[r²SCAN on HSE06 geometries] HfO2 (#29), complex formed by a Sc-for-Hf substitution and a Si-for-Hf substitution, charge 0, spin 1/2, about C1 symmetry, nucleus: O with 1 Si at 1.77 Å, 1 Sc at 2.57 Å and 1 Hf at 2.65 Å, with the most spin (remark: a lower, rearranged state exists; the electron may be partly the host's own; in a test radical the isotropic part was over 25% off the all-electron value): ¹⁷O A_iso = -94.8 MHz, anisotropic ¹⁷O hyperfine coupling constant b (A∥ = a + 2b) = -114 MHz